{"compound": "hydroxylated α-cristobalite SiO₂(101) surface with a single-silanol density of 4.9 OH/nm²", "system": "etch step (*NH)(*O)2SiF + HF(g) + NH3(g) → (*O)2SiF2···*NH2 + NH3(g) (HF adding across the Si-N back bond, with NH3 as the proton's relay; NH in place of one of the site's O neighbours), periodic surface cell, 1.63 nm² in area", "method": "ωB97M-V//r2SCAN+rVV10", "remark": "r2SCAN+rVV10 missed its lab check on barriers; a higher saddle may lie on the way; the saddle covers only a later part of the step; the saddle covers only part of the step", "E_a,rev (from the adsorbed products) [eV]": 0.26}
{"compound": "fluorinated monoclinic HfO2(-111), with 18.3 F per nm²", "system": "one impact of a neutral 25 eV He atom, incident along the normal, aimed at a point 0.1 Å from the highest Hf atom, on a line that passes 0.54 Å from F 1.8 Å above the top and 0.10 Å from Hf at the top, slab at 0 K, at the moment of the greatest force on the projectile", "method": "r2SCAN", "remark": "not checked against measurements; one trajectory, not a mean", "potential energy U, with U = 0 for the slab at rest and the projectile infinitely far away [eV]": 14.40}
{"compound": "a-In–Ga–Zn–O with cation ratio In:Ga:Zn = 1:4:1", "system": "O atom (bonded to 3 Ga at 1.82 to 1.99 Å), no defects, quench #7", "method": "HSE06 on r2SCAN geometries", "remark": "such values missed their lab check; a learned potential made the glass", "C_Q(¹⁷O) [MHz]": 4.06}
{"compound": "amorphous InGaO_x (In/Ga = 1/1)", "system": "Ga atom (bonded to 4 O; 3.45 Å from the defect) at two interstitial H from a split H2 (charge 0; as one H on metal and a hydroxyl; the metals nearest to either H are In at 1.8 Å, Ga at 2.3 Å, In at 2.7 Å, In at 2.7 Å and In at 2.8 Å)", "method": "LAK on r2SCAN geometries", "remark": "such values missed their lab check; a learned potential made the glass", "C_Q(⁷¹Ga) [MHz]": 14.8}
{"compound": "H interstitial near the m-ZrO₂(001)/a-SiO₂ interface", "system": "d = 6.8 Å from interface 2 into a-SiO₂, bonding: 1 O (q = +1), 1 Si (q = -1)", "method": "HISS", "remark": "one site in one model; shallow levels aren't counted; its depth differs with its charge", "preferred charge state with E_F at the top of the valence band of monoclinic ZrO₂ [e]": 1, "equilibrium charge state q for E_F at the monoclinic ZrO₂ CBM [e]": -1}
{"compound": "GaAl3P4", "space_group": "P-43m", "system": "Pt on Al's site, an ordered alloy, with the pure elements as reservoirs", "method": "HSE06", "remark": "a hybrid suits this metal reservoir poorly; not checked against measurements", "formation energy at the VBM for charge state -2 [eV]": 5.63}
{"compound": "GaF₃(011̄2) surface at a six-coordinate site", "system": "ligand transfer F* + SiHCl(CH3)2 → Cl* + SiHF(CH3)2, which hands Cl to a top Ga atom (originally bonded to 6 F), periodic surface cell, 2.01 nm² in area", "method": "transition-state theory on RPBE//r2SCAN+rVV10", "remark": "r2SCAN+rVV10 missed its lab check on barriers; a lower path may exist", "log10(rate/s⁻¹) per free site, from the gas at 1 Torr and 150 °C": -8.5, "log10(rate/s⁻¹) per free site, from the gas at 1 Torr and 250 °C": -6.8, "log10(rate/s⁻¹) per free site, from the gas at 1 Torr and 350 °C": -5.6}
{"compound": "SiH₃ on δ-Ni₂Si(100) in the b < a < c setting, Ni-terminated, precovered with CH₃ (7.6 nm⁻²)", "system": "slab area 1.05 × 10⁻¹⁴ cm² per cell", "method": "rev-vdW-DF2", "remark": "the search may have missed a lower arrangement of the layer", "net adsorbate charge (Bader partitioning of the electron density) [e]": 0.20, "work-function difference between the surface with and without the adsorbate [eV]": 0.08, "highest harmonic vibrational frequency of the adsorbate [cm^-1]": 2104}
{"compound": "gaseous MoBrCl3", "method": "r2SCAN-D4//ωB97X-D3(BJ)", "remark": "the singlet is spin-contaminated, so the true gap may be twice this", "singlet–triplet gap (E_S − E_T) [kJ/mol]": 42.0}
{"compound": "amorphous GaZnO_x (Ga/Zn = 1/2)", "system": "O atom (neighbours Ga at 1.93 Å (which has 4 O), Zn at 1.95 Å (4 O), Zn at 2.00 Å (4 O), Zn at 2.11 Å (5 O); 1.43 Å from the defect) at an O vacancy (charge +2; the missing O was bonded to 1 Ga and 3 Zn; nearest metals Ga at 1.8 Å, Zn at 2.2 Å, Zn at 2.3 Å, Zn at 2.3 Å and Zn at 3.1 Å)", "method": "LAK on r2SCAN geometries", "remark": "such values missed their lab check; a learned potential made the glass; the sign means little, as η is near 1", "C_Q(¹⁷O) [MHz]": 2.15, "η (EFG)": 0.91}
{"compound": "gold (Au)", "space_group": "Fm3̄m", "system": "Au-site Ti impurity at the 60° dislocation (b = 1/2⟨110⟩), Burgers vector b = 1/2⟨110⟩, ξ = ⟨110⟩, glide on (111), linear defect density of 1 per 8.7 Å", "method": "PBEsol", "nearest-neighbor distance of Ti in the bulk [Å]": 2.84, "Löwdin partial charge of Ti in bulk material [e]": 0.18}
{"compound": "elementary step Al(CH₃)₂* → Al(CH₃)* + CH₃* on RhAl(110) (Al/Rh termination) precovered with 8.9 C per nm²", "system": "slab area 1.01 × 10⁻¹⁴ cm² per cell", "method": "optB88-vdW//rev-vdW-DF2", "remark": "the same calculation in rev-vdW-DF2 missed its lab check on clean surfaces' barriers; the surface itself rearranges; the layer rearranges into a lower form than its reference; the layer has a lower arrangement that the search missed; counts from the reactant's rearranged layer; the top may be too high, as its layer is in a higher form than the reactant's; may include a further rebuilding of the surface; the layer is metastable; no saddle, and the path may rise further", "proposed-path barrier height above the adsorbed initial state [eV]": 0.28, "highest energy on the proposed pathway, referenced to products adsorbed on separate slabs [eV]": 0.82}